DFT results

r2SCAN+rVV10 gives the (010) surface of K3DyAs2S8 in C2/c (ending in K (out of KS2) over half a plane of K, 2 S (out of KS2) and 2 As) a K surface-atom displacement along the outward normal, referenced to the slab center of -0.36 Å. DFT-r2SCAN predicts that the B2 Si1 V5(0 0 1) surface in I4/mcm, #140 (terminated by half a layer of Si, with 2 V beneath) has a Si surface-atom displacement along the outward normal, referenced to the slab center of -0.07 Å. r2SCAN+rVV10 predicts that the C12H6Br2Cu2FeN8(1 0 0) surface in C2/c, #15 (Cu-terminated, with C beneath) has a Cu surface-atom displacement along the outward normal, referenced to the slab center of -0.24 Å. r2SCAN+rVV10 predicts that the Al1 Ba1 Zn1(0 1 0) surface in Cmcm, #63 (Ba-terminated, with Zn beneath) has a Ba surface-atom displacement along the outward normal, referenced to the slab center of -0.02 Å. DFT-r2SCAN predicts that the Ni1 Sc3 Si3(0 0 1) surface in C2/m, #12 (ScSi-terminated, with Sc beneath) has a Sc surface-atom displacement along the outward normal, referenced to the slab center of -0.01 Å and a Si surface-atom displacement along the outward normal, referenced to the slab center of 0.07 Å. DFT-r2SCAN predicts that the Ca1 O8 P2 Sn1 Sr1(0 0 1) surface in P21/m, #11 (Sn-terminated, with O beneath) has a Sn surface-atom displacement along the outward normal, referenced to the slab center of 0.04 Å. DFT-r2SCAN predicts that the (110) surface of Ho3GaS6 in Cmc21 (ending in S over Ho, S and S) has a S surface-atom displacement along the outward normal, referenced to the slab center of 0.05 Å. DFT-r2SCAN gives the zirconium selenite(0 0 1) surface in P21/c, #14 (terminated by Se (out of SeO), with O, O (out of SeO), O, Zr, O, SeO, O, O, SeO and O beneath) a Se surface-atom displacement along the outward normal, referenced to the slab center of -0.25 Å.